When the As_N defect (next to 1 Ga, 2 Ge and 1 Zn) in Zn3Ga2Ge3N8 (P-4, #81) (1 in 16) is calculated with SevenNet-0 (machine-learned potential), the ΔE_sub is 3.41 eV.
We ran DFT-PBEsol on the As_Ge defect (5-fold site) in LaRuGe3 (I4mm, #107) (1 in 15) and found that its ΔE_sub is -0.40 eV.
We ran DFT-HSE06 on Cl substituting for Te in In4BiTe2 (I41/amd) (1 in 8) and found that its ΔE_sub is -0.76 eV.
When Pb substituting for Au in Au3NbTe4 (P-43m) (1 in 12) is calculated with DFT-r2SCAN, the ΔE_sub is 1.50 eV.
When the F_O defect in Ba2SrRuO6 (R-3, #148) (1 in 18) is calculated with DFT-r2SCAN (remark: not the ground state; doubtful: it includes the strain energy of another functional's geometry), the ΔE_sub is -2.00 eV.
We ran SOGGA on the Ir_Co defect in CoAlSi (F-43m, #216) (1 in 8) and found that its ΔE_sub is -0.36 eV.
We ran PET-OMat-S (machine-learned potential) on the Pd_Cu defect (next to 8 Au and 4 Zn) in Au4Cu3Zn (C2/m, #12) (1 in 12) and found that its ΔE_sub is -0.41 eV.
We ran DFT-r2SCAN on Hf substituting for Y in MgY2Sn9 (P4/mmm) (1 in 4) and found that its ΔE_sub is 2.05 eV.
We ran DFT-r2SCAN on the Ge_Te defect in stannite Cu2HgSnTe4 (1 in 16) and found that its ΔE_sub is 1.47 eV.
When the Bi_W defect in NbWMo6 (P4/mmm, #123) (1 in 4) is calculated with optPBE-vdW (remark: doubtful: it includes the strain energy of another functional's geometry), the ΔE_sub is 2.45 eV.
We ran DFT (LDA) on Cl substituting for S (site 1 of 4) in CsCrP2S7 (C2) (1 in 28) (remark: doubtful: it includes the strain energy of another functional's geometry) and found that its ΔE_sub is 0.39 eV.
When the Mn_Co defect in CaCo2BP (I4mm, #107) (1 in 10) is calculated with optPBE-vdW (remark: doubtful: it includes the strain energy of another functional's geometry), the ΔE_sub is 0.25 eV.
When the Pd_Ir defect in Y4IrIn (F-43m, #216) (1 in 4) is calculated with MACE-MPA-0 (machine-learned potential), the ΔE_sub is 0.26 eV.
We ran DFT-HSE06 on Au substituting for Cd in CdSe (Fm-3m) (1 in 16) (remark: doubtful: it includes the strain energy of another functional's geometry) and found that its ΔE_sub is 1.80 eV.
When the Te_Sb defect (site 2 of 4) in In5AlAs2Sb4 (P1, #1) (1 in 12) is calculated with SevenNet-l3i5 (machine-learned potential), the ΔE_sub is -0.28 eV.
We ran r²SCAN+SOC on the Ga_Sn defect (site 3 of 3) in NbSn3S7Se (P3m1, #156) (1 in 9) (remark: doubtful: it includes the strain energy of another functional's geometry) and found that its ΔE_sub is 0.72 eV.
We ran DFT-PBEsol on As substituting for N in VTi3C3N (R3m) (1 in 4) and found that its ΔE_sub is 5.14 eV.
When Zn substituting for Cd (3-fold site) in KCd4P3 (R-3m) (1 in 16) is calculated with PET-OMat-S (machine-learned potential), the ΔE_sub is -0.25 eV.
When the Ag_Cd defect (site 1 of 2) in Mg2CdZnO4 (Pm, #6) (1 in 4) is calculated with DFT-r2SCAN, the ΔE_sub is 3.03 eV.
We ran DFT-PBEsol on the Ge_Sn defect in CaPd2Sn (P63/mmc, #194) (1 in 8) and found that its ΔE_sub is 0.28 eV.
We ran DFT (LDA) on Ag substituting for Cd in CdHg3STe3 (Pmm2) (1 in 4) (remark: doubtful: it includes the strain energy of another functional's geometry) and found that its ΔE_sub is 1.18 eV.
When the Sn_In defect in ordered In0.5Ga0.5Sb (Pmc21, #26) (1 in 8) is calculated with DFT-r2SCAN (remark: doubtful), the ΔE_sub is 0.82 eV.
We ran DFT-r2SCAN on the Cd_Ag defect (16-fold site) in Au7Ag6 (R-3m, #166) (1 in 24) and found that its ΔE_sub is -0.34 eV.
We ran rVV10 on the P_As defect (site 1 of 3) in SbAs3Te6 (P21/m, #11) (1 in 12) and found that its ΔE_sub is 0.44 eV.